Computed values

crystal & system & functional & remark & ΔE_ads (negative means binding) [eV] \\
\hline
InMe3 adsorbed on GaN(10-10), with one OH on each top Ga and one H on each top N & adsorbed as the whole molecule, 1.01 per square nanometre & RPBE-D3//r²SCAN+rVV10 & not checked against measurements; at best metastable, as a reacted form is lower in r2SCAN+rVV10 & -0.76 \\